Computed values

compound; case; functional; remark; result
cyclo[C(CO)CHCHCHCH]* → cyclo[CCHCHCHCH]* + CO* on the Ir(100) surface; -; r2SCAN+rVV10//rev-vdW-DF2; the same calculation in rev-vdW-DF2 missed its lab check; "activation barrier from the adsorbed reactant 0.66 eV; energy of the transition state relative to the gas-phase reactant -3.92 eV"
reaction Mo(N(CH3)2)4* → Mo(CH3NCH2)(N(CH3)2)3* + H* on Mo(321) precovered with 10.8 H per nm²; A = 1.67 nm²; RPBE//rev-vdW-DF2; "the barrier may be too low, as DFT didn't follow the whole path; the reactant is unbound in this method, so this means little"; activation barrier from the adsorbed reactant 0.73 eV
elementary step CH₂CH* → C₂H₂* + H* at the Co/Si-terminated (110) surface of CoSi₂; -; RPBE//rev-vdW-DF2; -; activation barrier from the adsorbed reactant 0.80 eV
reaction Ti(CH3)2Cp2* → Ti(CH3)2(Cp)* + (Cp)* on Si-terminated C54-TiSi2(111) precovered with 7.7 CH3 per nm²; A = 1.82 nm²; RPBE//rev-vdW-DF2; "the surface itself rearranges; only an estimate, as no saddle converged; the reactant is unbound in this method, so this means little"; activation barrier from the adsorbed reactant 3.03 eV